DFT results

Within r²SCAN+rVV10, 1L-PtTeSe/1L-PtTe₂ (remark: unreliable, as it has next to no gap) is found to have a binding energy per unit area of 15.7 meV/Å², a van der Waals gap of 3.42 angstrom and an interfacial dipole shift of 0.339 eV. Within r²SCAN+rVV10, a Mg(0001)/CaF₂(111) stack (remark: this method failed a lab check: work of separation) is found to have a work of separation (WoS) of 0.296 J/m^2. a NaMgF₃(010)/Bi₂TeO₆(010) stack, lattice match 2 was studied in r²SCAN+rVV10, where its work of separation (WoS) equals 1.48 J/m^2, its shortest interatomic distance across the interface equals 2.03 angstrom and its interface dipole (ID) equals -0.970 eV. P63mc ZnO(11-20) on F-43m ZnS(100) was studied in r²SCAN+rVV10 with HSE06 band edges, where its VBM of ZnO relative to ZnS equals -0.464 eV and its CBM of ZnO relative to ZnS equals -1.35 eV. As measured, the interface of ZnS with ZnO has a valence band offset of 1.7 eV (ZnS's edge is the higher, film, 298 K, UPS) and a conduction band offset of 2.15 eV (ZnS's edge is the higher, film, 298 K, derived from measured valence offset and bandgap difference, UPS plus bandgaps). Within r²SCAN+rVV10, a ZrSiO₄(100)/Na₃OCl(110) stack is found to have a work of separation (WoS) of 0.552 J/m^2, a shortest interatomic distance across the interface of 2.13 angstrom and an interface dipole (ID) of 1.09 eV. Within r²SCAN+rVV10, Fm-3m Ir(110) on I4/mcm W5Si3(110), fit 3 is found to have a work of separation (WoS) of 5.84 J/m^2, a shortest interatomic distance across the interface of 2.27 angstrom and a work function difference (Ir minus W₅Si₃) of -0.0441 eV. Within r²SCAN+rVV10, a MgF₂(100)/LuPO₄(110) stack, lattice match 2 is found to have a work of separation (WoS) of 1.75 J/m^2, a shortest interatomic distance across the interface of 2.05 angstrom and an interface dipole (ID) of 0.296 eV. Ni₂CoFeMn₂ in P4mm, No. 99 was studied in r²SCAN, where its shear modulus equals 80 GPa and its tensile modulus equals 206 GPa. Within r²SCAN, Ni₄Co₂FeMn₅ in P4/mmm, No. 123 is found to have a misfit strain for the best simple symmetry-preserving match to MgAl₂O₄(001) of 1.4 %. a BaZrO₃(110)/t-HfO₂(100) stack was studied in r²SCAN+rVV10, where its work of separation (WoS) equals 1.94 J/m^2, its shortest interatomic distance across the interface equals 2.01 angstrom and its interface dipole (ID) equals 0.0293 eV. In0.375Ga0.625N/In0.1875Ga0.8125N on ZnO(0001) was studied in HSE06 + spin-orbit coupling (remark: this method failed a lab check: barrier for holes), where its VBM of In₀.₃₇₅Ga₀.₆₂₅N relative to In₀.₁₈₇₅Ga₀.₈₁₂₅N equals 0.122 eV. Within r²SCAN+rVV10, an Al(111)/Ag₂SeO₄(001) stack (remark: this method failed a lab check: work of separation) is found to have a work of separation (WoS) of 4.11 J/m^2.